First-principles data

We ran r2SCAN+U on perovskite TlCrO3 and found that its largest altermagnetic splitting is 0.12 eV, its mean altermagnetic splitting is 0.022 eV and its lead of the best altermagnetic order over the best other is 3.6 meV per magnetic atom.
We ran DFT-PBE on NbVP in Pnma and found that its bulk modulus is 216 GPa.
When Ti3Fe9Si4 in Pm-3m is calculated with DFT-PBE, the largest atomic moment is 2.63 μB, the magnetisation is 0.26 T, the size of the spin polarisation at Fermi level is 98 % and the lead of parallel spins over the best other order is 117 meV per magnetic atom.
When Li5CoN2 in P6/mmm is calculated with DFT-r2SCAN, the density is 2.30 g/cm³, the energy above competing phases is 8 meV/atom, the cohesive energy is 3.19 eV/atom and the states at Fermi level is 0.03 per eV per atom.
We ran r2SCANh on InAlS3 in R-3 and found that its formation energy is -0.99 eV/atom.
We ran DFT-HSE06 on Tl2SnTe2 in Cm and found that its calculated least direct gap is 0.77 eV.
We ran DFT-PBE on Sr5Si3 in I4/mcm and found that its density is 3.36 g/cm³, its energy above competing phases is -2 meV/atom, its cohesive energy is 3.12 eV/atom and its states at Fermi level is 0.369 per eV per atom.
When orthorhombic FeS2 (spin polarization neglected) is calculated with DFT-PBE, the formation energy is -0.53 eV/atom. When FeS2 (marcasite, Pnnm) is measured, the formation enthalpy is -169.4 kJ/mol (298 K).